Task: estimate the DFT-r2SCAN result for C on Ga's site with added H near the interface of Al2O3 on GaN(0001) (5.9 Å into the GaN from interface 1, the Ga face, (0001), of GaN against Al2O3) (remark: one site in one model; the passivant doesn't stay bonded at the defect; not checked against measurements).
Answer: binding energy (positive if bound) relative to interstitial H 5.1 Å into the GaN (Fermi level at the VBM of GaN) 1.60 eV and binding energy (positive if bound) relative to interstitial H 5.1 Å into the GaN (Fermi level at mid-gap of GaN) 1.60 eV